First-principles data

[r2SCAN+D3(BJ)] Sn3S2Se4 (space group P-3m1), P-3m1 atomic arrangement with 17% mixed pairs: formation energy from the elements = -0.48 eV/atom
[optB88-vdW] RuMn3Te8 (space group R-3) (remark: doubtful: it includes the strain energy of another functional's geometry): formation energy from the elements = -0.11 eV/atom
[TPSS] WMoTiSi3 (space group Amm2) (remark: doubtful: it includes the strain energy of another functional's geometry): formation energy from the elements = -0.35 eV/atom
[revPBE] Al3B5C (space group Amm2) (remark: doubtful: it includes the strain energy of another functional's geometry): formation energy from the elements = 0.13 eV/atom
[r2SCAN] cubic calcium ruthenium trioxide: formation energy from the elements = -1.93 eV/atom
[PET-OMat-S (machine-learned potential)] ordered Sn0.625Ge0.375 (space group P-43m): formation energy from the elements = 0.04 eV/atom
[LDA] NbSiC2 (space group Pm): formation energy from the elements = 0.10 eV/atom
[PBEsol] PbSi3Ge4 (space group Pm) (remark: doubtful: it includes the strain energy of another functional's geometry): formation energy from the elements = 0.17 eV/atom